orthorhombic arsenic sulfoiodide [Pnma, no. 62] | r2SCAN+D3(BJ) | longest As–X distance (X = first-shell neighbor): 2.552 Å